Computed values

Calculations on HfSSe (P3m1, trigonal) (-1% equibiaxial strain in (0001)) with HSE06+D3(BJ) yield a computed minimum vertical band gap of 1.712 eV, an energy difference ΔE with respect to the unstrained lattice of 2.406 meV atom⁻¹ and an average in-plane stress (σ$_{xx}$ + σ$_{yy}$)/2 (tensile > 0) of -1.738 GPa.
With LMBJ, we obtain for Al$_{3}$B$_{2}$As$_{5}$ (Imm2, orthorhombic) (biaxially strained by +3% in the (100) plane, cell otherwise fixed) a computed minimum vertical band gap of 1.442 eV.